DFT results

Formula  Case  Method  Remark  Solution energy (taking up monoclinic TaON and giving off monoclinic ZrO2) [eV per Ta]
freestanding ZrO₂ membrane with (001) faces and 6 cation layers, derived from the polar oIII polymorph (Pca2_1)  P along c, 1×2 supercell, 2 × (OH⁻ on the P+ face, H⁺ on the P− face), 1 Ta_Zr and 1 N_O per 53 Å² cell, dopants in the surface cation layer of the P− face  PBEsol on r2SCAN+rVV10 geometries  not checked against measurements  -0.427